compound; space group; case; theory; relative coherence contribution to the lattice thermal conductivity at room temperature (BTE, machine-learned potential) [%]; relative contribution of four-phonon processes to the scattering of heat-carrying modes at room temperature, from the Boltzmann transport equation with a machine-learned potential [%]; Λ_50 at room temperature (phonon BTE, MLIP) [nm]; 300 K lattice thermal conductivity (LTC) along a from the Peierls–Boltzmann equation using a machine-learned potential [W/m·K]; lattice thermal conductivity κ_b at room temperature from BTE calculations with an ML potential [W/m·K]; lattice thermal conductivity κ_L in the c direction at room temperature from the phonon BTE with a machine learning interatomic potential [W/m·K]
half-Heusler TiPtGe; F-43m; temperature: 300; Boltzmann equation in PET-MAD, on a structure that the potential relaxed and DFT didn't; 0.66; 4.4; 226.3; 25.35; 25.35; 25.35
BaNiO3; P63/mmc; temperature: 300, grain: 50; Boltzmann equation in PET-MAD, on a structure that the potential relaxed and DFT didn't; 0.83; 11.4; 24.1; 3.13; 3.13; 43.89